First-principles data

HSE06 ΔSCF on r2SCAN+rVV10 geometries run on hydroxylated α-Al2O3(0001), with 15.3 bridging OH per nm², surface Al atom (bonded to 5 O, and to N of the adsorbate; 1.2 Å below the adsorbate-free surface's top heavy atom) beside the adsorbed product of the step OH* + aniline → NHPh* + H2O, coverage 0.73 per nm² (remark: the product may have lower forms) finished: ΔBE(Al 2p3/2) vs. the substrate peak = 0.20 eV
r2SCAN ΔSCF on r2SCAN+rVV10 geometries run on bare AlN(10-10), surface Al atom (bonded to 3 N, and to O of the adsorbate; 0.1 Å above the adsorbate-free surface's top heavy atom; one of 2 alike) beside reacted H2O2 (split into O2 (on Al) and 2 × H (on N)), coverage 1.08 per nm² (remark: its lab check passed, but had no case like this; other products may be lower) finished: ΔBE(Al 2p3/2) vs. the substrate peak = 0.26 eV, Al 2p3/2 XPS shift due to initial-state effects, measured from the substrate's own peak = -0.07 eV, relaxation contribution to the Al 2p3/2 chemical shift with respect to the substrate peak = 0.33 eV
RPBE ΔSCF on r2SCAN+rVV10 geometries run on bare NiAl(110), surface Al atom (bonded to 6 Ni and 2 Al, and to O of the adsorbate; 0.2 Å above the adsorbate-free surface's top heavy atom) beside intact adsorbed AlMe2(OiPr), coverage 1.08 per nm² (remark: its lab check passed, but had no case like this) finished: ΔBE(Al 2p3/2) vs. the substrate peak = 0.33 eV
RPBE ΔSCF on r2SCAN+rVV10 geometries run on bare RuAl(110) surface, surface Al atom (bonded to 6 Ru and 3 Al, and to N of the adsorbate; 0.2 Å above the adsorbate-free surface's top heavy atom) beside intact adsorbed ZrCp(NMe2)3, coverage 1.00 per nm² (remark: its lab check passed, but had no case like this) finished: ΔBE(Al 2p3/2) vs. the substrate peak = 0.61 eV